Computed values

| compound | case | method | remark | result |
|---|---|---|---|---|
| Ga-Zn-O in the amorphous phase (Ga:Zn at. ratio 5:1) | O atom (bonded to 1 Ga and 2 Zn; 3.93 Å from the defect) at an O vacancy holding two H (charge +2; as one H on metal and a hydroxyl; the missing O was bonded to 2 Ga and 2 Zn; nearest metals Ga at 1.8 Å, Zn at 2.2 Å, Ga at 2.3 Å, Zn at 2.5 Å and Ga at 3.2 Å) | HSE06 on r2SCAN geometries | such values missed their lab check; a learned potential made the glass | ¹⁷O quadrupole coupling constant (C_Q) 5.87 MHz |
| polar orthorhombic (Pca21) HfO2 with La on 12.5% of the cation sites and compensating vacancies on 3.12% of the O sites | cell and ions relaxed to zero stress, single Hf28La4O62 SQS cell, single-domain state, 1 along the long axis, 3 along P measured from the fluorite phase | LDA | not checked against measurements; the polar phase is strongly distorted | piezoelectric coefficient d33 1.0 pm/V; piezoelectric coefficient d31 -0.7 pm/V; piezoelectric coefficient d32 -2.8 pm/V; piezoelectric coefficient d15 3.2 pm/V; piezoelectric coefficient d24 10.6 pm/V; effective piezoelectric coefficient d33,f of a clamped film along c -0.32 pm/V |
| the gas-phase ion-pair formation e⁻ + NiCl2(cod) → NiCl2⁻ + cod⁺ + e⁻ | cod: 1,5-cyclooctadiene | B2GP-PLYP-D3(BJ)//ωB97X-D3(BJ) | not checked against measurements | 0 K thermochemical limit for the reaction 6.39 eV |
| reaction AlH(Cp)* → AlH* + (Cp)* on Al/Rh-terminated RhAl(110) | - | harmonic transition-state theory on rev-vdW-DF2 | this method missed its lab check on barriers | lg(k_fwd/s⁻¹) at 200 °C 10.5; lg(k_fwd/s⁻¹) at 300 °C 11.0; lg(k_fwd/s⁻¹) at 400 °C 11.4; log10 of the backward rate constant in site⁻¹ s⁻¹ at 300 °C and unit coverages 10.5 |